First-principles data

formula  symmetry  case  method  formation energy per atom [eV per atom]  measured
TcFe$_{3}$Al$_{2}$  Cmmm, No. 65  -  DFT-r2SCAN  -0.16  -
Zr20Si16B  P1  no spin  DFT-r2SCAN  -0.91  -
ZnMoN$_{2}$  P6$_{3}$mc, No. 186  -  DFT-r2SCAN  -0.42  -
MgRhGe  P4/nmm, No. 129  -  DFT-r2SCAN  -0.57  -
Ti$_{3}$GaC  Pm$\bar{3}$m, No. 221  -  DFT-PBEsol  -0.68  -
Tb$_{4}$Mg$_{2}$Pd$_{4}$H  Amm2, No. 38  nonmagnetic calculation  DFT-r2SCAN  -0.75  -
TiCo4Ga3  I4/mmm  -  DFT-r2SCAN  -0.34  -
strontium metasilicate  P$\bar{1}$, No. 2  -  DFT-r2SCAN  -3.25  SrSiO3 (C2/c): formation enthalpy = -1601 kJ/mol, or -3.319 eV/atom (298 K)
Rb$_{2}$SiTe$_{5}$  I4/mcm, No. 140  -  DFT-r2SCAN  -0.61  -
Cu$_{2}$MgSiSe$_{3}$S  Cm, No. 8  -  r²SCANh  -0.74  -
Rh4Sn5  P-4c2  -  r²SCAN+rVV10  -0.46  -
Li2MnN2  P-3m1  -  r²SCANh  -0.58  -